DFT results

wurtzite AlN with Mg on 8.33% of the cation sites and O on 8.33% of the anion sites, stress-free, one quasi-random Al44Mg4N44O4 cell, uniform polarization reversal through the layered hexagonal structure by r2SCAN+rVV10 (remark: not checked against measurements) -> activation barrier for ferroelectric switching 185.5 meV per formula unit, relative energy of the reversed state (initial state = 0, dopants not redistributed) 0.7 meV per formula unit
wurtzite-type Al$_{0.83}$Sc$_{0.17}$N with gallium substituted on 33.3% of the cation sites, stress-free, one quasi-random Al24Ga16Sc8N48 cell, uniform polarization reversal through the layered hexagonal structure by LDA (remark: not checked against measurements) -> activation barrier for ferroelectric switching 216.0 meV per formula unit, relative energy of the reversed state (initial state = 0, dopants not redistributed) 1.7 meV per formula unit
wurtzite Al0.75Sc0.25N with Ga on 8.33% of the cation sites, (0001) film at 0% biaxial strain, one quasi-random Al32Sc12Ga4N48 cell, uniform polarization reversal through the layered hexagonal structure by GGA-PBEsol (remark: not checked against measurements) -> activation barrier for ferroelectric switching 267.4 meV per formula unit, relative energy of the reversed state (initial state = 0, dopants not redistributed) 4.5 meV per formula unit
polar orthorhombic (Pca21) ZrO2 with Ca on 3.12% of the cation sites and compensating vacancies on 1.56% of the O sites, (001) film at 0% biaxial strain, one quasi-random Zr31CaO63 cell, uniform polarization reversal with the polar and spacer layers swapping roles by r²SCAN (remark: not checked against measurements) -> activation barrier for ferroelectric switching 40.2 meV per formula unit, relative energy of the reversed state (initial state = 0, dopants not redistributed) 17.3 meV per formula unit, half of the polarisation reversal 2P_s along the c-axis 47.2 μC/cm2
wurtzite GaN with 4.17% Zn and 4.17% Hf on the cation sublattice, stress-free, one quasi-random Ga44Zn2Hf2N48 cell, lowest unconstrained path found for polarization reversal in 48 formula units by GGA-PBEsol (remark: not checked against measurements) -> activation barrier for ferroelectric switching 109.3 meV per formula unit
Hf$_{0.5}$Zr$_{0.5}$O$_{2}$:In (Pca2₁, 12.5% cation-site substitution, 3.12% of O sites vacant for charge balance), stress-free, one quasi-random Hf14Zr14In4O62 cell, uniform polarization reversal with oxygen crossing the cation planes, through Pbcm by r2SCAN+rVV10 (remark: not checked against measurements) -> activation barrier for ferroelectric switching 175.4 meV per formula unit, relative energy of the reversed state (initial state = 0, dopants not redistributed) 20.2 meV per formula unit, half of the polarisation reversal 2P_s along the c-axis 71.2 μC/cm2
wurtzite-type AlN with gadolinium substituted on 33.3% of the cation sites, (0001) film at +3% biaxial strain, one quasi-random Al32Gd16N48 cell, uniform polarization reversal through the layered hexagonal structure by r²SCAN (remark: not checked against measurements) -> activation barrier for ferroelectric switching 236.7 meV per formula unit, relative energy of the reversed state (initial state = 0, dopants not redistributed) 1.2 meV per formula unit
Hf$_{0.5}$Zr$_{0.5}$O$_{2}$:Be (Pca2₁, 3.12% cation-site substitution, 1.56% of O sites vacant for charge balance), stress-free, one quasi-random Zr16Hf15BeO63 cell, uniform polarization reversal with oxygen crossing the cation planes, through Pbcm by GGA-PBEsol (remark: not checked against measurements) -> activation barrier for ferroelectric switching 144.7 meV per formula unit, relative energy of the reversed state (initial state = 0, dopants not redistributed) 0.8 meV per formula unit, half of the polarisation reversal 2P_s along the c-axis 71.0 μC/cm2
Hf$_{0.5}$Zr$_{0.5}$O$_{2}$:Mg (Pca2₁, 3.12% cation-site substitution, 1.56% of O sites vacant for charge balance), (001) film at 0% biaxial strain, one quasi-random Zr16Hf15MgO63 cell, uniform polarization reversal with the polar and spacer layers swapping roles by HSE06 on r2SCAN+rVV10 geometries (remark: not checked against measurements) -> activation barrier for ferroelectric switching 48.2 meV per formula unit
HfO$_{2}$:Al (Pca2₁, 6.25% cation-site substitution, 1.56% of O sites vacant for charge balance), (001) film at 0% biaxial strain, one quasi-random Hf30Al2O63 cell, uniform polarization reversal with oxygen crossing the cation planes, through Pbcm by HSE06 on r2SCAN+rVV10 geometries (remark: not checked against measurements) -> activation barrier for ferroelectric switching 186.4 meV per formula unit
Y/Ta co-substituted Pca2₁ Hf$_{0.5}$Zr$_{0.5}$O$_{2}$ (Y on 3.12% of cation sites, Ta on 3.12% of cation sites), stress-free, one quasi-random Hf15Zr15YTaO64 cell, uniform polarization reversal with the polar and spacer layers swapping roles by r²SCAN (remark: not checked against measurements; another path to the same state is lower) -> activation barrier for ferroelectric switching 62.7 meV per formula unit
wurtzite GaN with Ca on 25% of the cation sites and Ta on 12.5% of the cation sites, stress-free, one quasi-random Ga30Ca12Ta6N48 cell, lowest unconstrained path found for polarization reversal in 48 formula units by HSE06 on r2SCAN+rVV10 geometries (remark: not checked against measurements) -> activation barrier for ferroelectric switching 50.9 meV per formula unit
wurtzite-type AlN with lanthanum substituted on 25% of the cation sites, stress-free, one quasi-random Al36La12N48 cell, lowest unconstrained path found for polarization reversal in 48 formula units by HSE06 on r2SCAN+rVV10 geometries (remark: not checked against measurements) -> activation barrier for ferroelectric switching 46.6 meV per formula unit
Sc/Nb co-substituted Pca2₁ ZrO$_{2}$ (Sc on 12.5% of cation sites, Nb on 12.5% of cation sites), stress-free, one quasi-random Zr24Sc4Nb4O64 cell, lowest unconstrained path found for polarization reversal in 32 formula units by r²SCAN (remark: not checked against measurements) -> activation barrier for ferroelectric switching 31.2 meV per formula unit
Hf$_{0.5}$Zr$_{0.5}$O$_{2}$:Sm (Pca2₁, 6.25% cation-site substitution, 1.56% of O sites vacant for charge balance), stress-free, one quasi-random Hf15Zr15Sm2O63 cell, uniform polarization reversal with the polar and spacer layers swapping roles by r²SCAN (remark: not checked against measurements) -> activation barrier for ferroelectric switching 48.3 meV per formula unit, relative energy of the reversed state (initial state = 0, dopants not redistributed) 19.6 meV per formula unit, half of the polarisation reversal 2P_s along the c-axis 45.7 μC/cm2
polar orthorhombic (Pca21) Hf0.5Zr0.5O2 with Al on 6.25% of the cation sites, Ga on 6.25% of the cation sites and compensating vacancies on 3.12% of the O sites, stress-free, one quasi-random Hf14Zr14Al2Ga2O62 cell, uniform polarization reversal with oxygen crossing the cation planes, through Pbcm by LDA (remark: not checked against measurements; the polar phase is strongly distorted; includes an atom's hop to another site) -> activation barrier for ferroelectric switching 132.3 meV per formula unit, relative energy of the reversed state (initial state = 0, dopants not redistributed) 17.9 meV per formula unit, half of the polarisation reversal 2P_s along the c-axis 76.4 μC/cm2
Hf$_{0.5}$Zr$_{0.5}$O$_{2}$:Al (Pca2₁, 6.25% cation-site substitution, 1.56% of O sites vacant for charge balance), (111) film at 0% biaxial strain, one quasi-random Hf15Zr15Al2O63 cell, uniform polarization reversal with oxygen crossing the cation planes, through Pbcm by HSE06 on r2SCAN+rVV10 geometries (remark: not checked against measurements) -> activation barrier for ferroelectric switching 172.4 meV per formula unit
polar orthorhombic (Pca21) Hf$_{0.5}$Zr$_{0.5}$O$_{2}$ with Ge on 6.25% of the cation sites, (111) film at -2% biaxial strain, one quasi-random Hf15Zr15Ge2O64 cell, lowest unconstrained path found for polarization reversal in 32 formula units by r²SCAN (remark: not checked against measurements; the path passes a structure below both polar states) -> activation barrier for ferroelectric switching 0.3 meV per formula unit
wurtzite-type AlN with boron substituted on 8.33% of the cation sites, (0001) film at 0% biaxial strain, one quasi-random Al44B4N48 cell, lowest unconstrained path found for polarization reversal in 48 formula units by r²SCAN (remark: not checked against measurements) -> activation barrier for ferroelectric switching 81.7 meV per formula unit
polar orthorhombic (Pca21) ZrO2 with Ge on 6.25% of the cation sites, (001) film at 0% biaxial strain, one quasi-random Zr30Ge2O64 cell, uniform polarization reversal with oxygen crossing the cation planes, through Pbcm by GGA-PBEsol (remark: not checked against measurements) -> activation barrier for ferroelectric switching 149.4 meV per formula unit, relative energy of the reversed state (initial state = 0, dopants not redistributed) 0.4 meV per formula unit, half of the polarisation reversal 2P_s along the c-axis 76.1 μC/cm2
polar Pca2₁ orthorhombic HfO$_{2}$, (101) film at 0% biaxial strain, uniform polarization reversal through the tetragonal structure by r2SCAN+rVV10 (remark: not checked against measurements) -> activation barrier for ferroelectric switching 87.5 meV per formula unit, half of the polarisation reversal 2P_s along the c-axis 54.0 μC/cm2, P$_{s}$ along the film normal 38.8 μC/cm2
wurtzite GaN with Ca on 25% of the cation sites and Hf on 25% of the cation sites, stress-free, one quasi-random Ga24Ca12Hf12N48 cell, uniform polarization reversal through the layered hexagonal structure by GGA-PBEsol (remark: not checked against measurements) -> activation barrier for ferroelectric switching 112.7 meV per formula unit, relative energy of the reversed state (initial state = 0, dopants not redistributed) -4.8 meV per formula unit, half of the polarisation reversal 2P_s along the c-axis 99.5 μC/cm2
ZrO$_{2}$:Ba (Pca2₁, 3.12% cation-site substitution, 1.56% of O sites vacant for charge balance), (001) film at -1% biaxial strain, one quasi-random Zr31BaO63 cell, uniform polarization reversal with oxygen crossing the cation planes, through Pbcm by GGA-PBEsol (remark: not checked against measurements) -> activation barrier for ferroelectric switching 125.8 meV per formula unit, relative energy of the reversed state (initial state = 0, dopants not redistributed) -0.1 meV per formula unit, half of the polarisation reversal 2P_s along the c-axis 62.4 μC/cm2
Hf-doped wurtzite AlN with Hf on 18.8% of cation sites and charge-compensating vacancies on 6.25% of cation sites, stress-free, one quasi-random Al36Hf9N48 cell, uniform polarization reversal through the layered hexagonal structure by r²SCAN (remark: not checked against measurements) -> activation barrier for ferroelectric switching 105.6 meV per formula unit, relative energy of the reversed state (initial state = 0, dopants not redistributed) 10.6 meV per formula unit, half of the polarisation reversal 2P_s along the c-axis 111.5 μC/cm2
polar orthorhombic (Pca21) ZrO2 with La on 12.5% of the cation sites and F on 6.25% of the anion sites, stress-free, one quasi-random Zr28La4O60F4 cell, lowest unconstrained path found for polarization reversal in 32 formula units by HSE06 on r2SCAN+rVV10 geometries (remark: not checked against measurements) -> activation barrier for ferroelectric switching 37.4 meV per formula unit
wurtzite-type GaN with yttrium substituted on 8.33% of the cation sites, (0001) film at -1% biaxial strain, one quasi-random Ga44Y4N48 cell, uniform polarization reversal through the layered hexagonal structure by GGA-PBEsol (remark: not checked against measurements) -> activation barrier for ferroelectric switching 525.6 meV per formula unit, relative energy of the reversed state (initial state = 0, dopants not redistributed) 0.3 meV per formula unit
polar o-phase of HfO$_{2}$ (space group Pca2_1) doped with W at 6.25% of cation sites and charge-balanced by vacancies on 3.12% of cation sites, stress-free, one quasi-random Hf29W2O64 cell, uniform polarization reversal with the polar and spacer layers swapping roles by HSE06 on r2SCAN+rVV10 geometries (remark: not checked against measurements; may be too low, as this method's own top may lie elsewhere) -> activation barrier for ferroelectric switching 34.6 meV per formula unit
polar orthorhombic (Pca21) ZrO2 with Mg on 3.12% of the cation sites and compensating vacancies on 1.56% of the O sites, stress-free, one quasi-random Zr31MgO63 cell, lowest unconstrained path found for polarization reversal in 32 formula units by r²SCAN (remark: not checked against measurements) -> activation barrier for ferroelectric switching 29.0 meV per formula unit
Pca2_1 HfO$_{2}$:(Gd,Si) with 6.25% Gd and 3.12% Si on the cation sublattice and 1.56% charge-compensating V_O on the O sublattice, stress-free, one quasi-random Hf29Gd2SiO63 cell, uniform polarization reversal with the polar and spacer layers swapping roles by HSE06 on r2SCAN+rVV10 geometries (remark: not checked against measurements; includes an atom's hop to another site; the band's highest image may be no saddle; may be too low, as this method's own top may lie elsewhere; another path to the same state is lower) -> activation barrier for ferroelectric switching 46.3 meV per formula unit
wurtzite AlN with 4.17% Be and 4.17% Hf on the cation sublattice, stress-free, one quasi-random Al44Be2Hf2N48 cell, lowest unconstrained path found for polarization reversal in 48 formula units by LDA (remark: not checked against measurements) -> activation barrier for ferroelectric switching 84.6 meV per formula unit
polar orthorhombic (Pca21) Hf$_{0.5}$Zr$_{0.5}$O$_{2}$ with Si on 3.12% of the cation sites, stress-free, one quasi-random Zr16Hf15SiO64 cell, uniform polarization reversal with oxygen crossing the cation planes, through Pbcm by GGA-PBEsol (remark: not checked against measurements) -> activation barrier for ferroelectric switching 158.1 meV per formula unit, relative energy of the reversed state (initial state = 0, dopants not redistributed) -0.1 meV per formula unit, half of the polarisation reversal 2P_s along the c-axis 71.3 μC/cm2
wurtzite-type ZnO with magnesium substituted on 33.3% of the cation sites, (0001) film at +2% biaxial strain, one quasi-random Zn32Mg16O48 cell, lowest unconstrained path found for polarization reversal in 48 formula units by r²SCAN (remark: not checked against measurements) -> activation barrier for ferroelectric switching 48.4 meV per formula unit